First-principles data

formula	space group	method	result
Ti3Sn7O20	Cmmm	hybrid DFT (HSE06)	theoretical direct band gap 3.75 eV; mass density 6.23 g/cc; formation energy with respect to competing phases 35 meV per atom
PbCN2	Pnma	r2SCAN+rVV10, without spin-orbit coupling, at 300 K	electron density-of-states effective mass 0.89 m_0; m*$_{DOS}$,h 4.78 m_0